First-principles data

α-cristobalite SiO2(101) surface with 4.9 Cl atoms per nm², bis(cyclopentadienyl)ruthenium adsorbed, 1.63 nm² surface unit cell | transition-state theory on ωB97M-V//r2SCAN+rVV10 (remark: not checked against measurements) | E_a(molecular desorption, 250 °C) in the Arrhenius rate law: 0.46 eV | log10 of the first-order rate constant for molecular desorption in s⁻¹ at 150 °C: 10.7 | log10 of the first-order rate constant for molecular desorption in s⁻¹ at 250 °C: 11.8 | log10 of the first-order rate constant for molecular desorption in s⁻¹ at 350 °C: 12.5 | log10 of the first-order rate constant for molecular desorption in s⁻¹ at 450 °C: 13.0
a-HfO2 surface covered with fluorine at 6.7 atoms/nm², tricarbonyl(trimethylenemethane)ruthenium adsorbed on a full inhibitor layer of aniline (bound by aniline → aniline*; 3.3 per nm²), less one molecule per cell,, 1.19 nm² surface unit cell | transition-state theory on HSE06-D3(BJ)//r2SCAN+rVV10 (remark: not checked against measurements; one patch of a glass that a learned potential made; the slab has a lower form; with estimated vibrations) | E_a(molecular desorption, 250 °C) in the Arrhenius rate law: 0.67 eV | log10 of the first-order rate constant for molecular desorption in s⁻¹ at 150 °C: 9.5 | log10 of the first-order rate constant for molecular desorption in s⁻¹ at 250 °C: 11.1 | log10 of the first-order rate constant for molecular desorption in s⁻¹ at 350 °C: 12.1